Computed values

At the PBEsol on r2SCAN+rVV10 geometries level, a free-standing (111) film of 6 cation layers cut from monoclinic (P21/c) HfO2 (bare, doped with 2 N for O and 1 O vacancy per 49 Å² cell, dopants in the middle layers) (remark: not checked against measurements) shows a nitrogen doping energy ΔE for film + NH3 → doped film + H2O of 3.012 eV per N and an absolute change in vacuum-level offset upon doping of 0.02 eV.